Computed values

NbSe₂Cl₂ in C2/m was studied in r2SCAN+rVV10, where its density equals 4.57 g/cm3, its formation energy with respect to competing phases equals -8 meV atom⁻¹ and its cohesive energy Ec equals 4.12 eV atom⁻¹.